First-principles data

* Cu2 S3 Si1 Te1 Zn1 [Cm]: r2SCAN+rVV10 electron effective mass m* 0.23 mₑ
* RbSnInF6 [P1]: r²SCAN (remark: doubtful) electron effective mass m* 1.04 mₑ
* In2 La1 N4 Sc1 [C2/m]: r²SCAN electron effective mass m* 0.23 mₑ
* O3 Sb1 Sc1 [R3m]: vdW-DF-C09 electron effective mass m* 0.54 mₑ
* SrFe2S4 [I4/m]: GGA-PBEsol electron effective mass m* 1.75 mₑ
* In2PbI4 [C2/m]: BEEF-vdW electron effective mass m* 0.44 mₑ
* Al4 N3 P1 [P-43m]: MVS electron effective mass m* 0.22 mₑ
* Sc4GeO8 [C2/m]: LDA electron effective mass m* 0.83 mₑ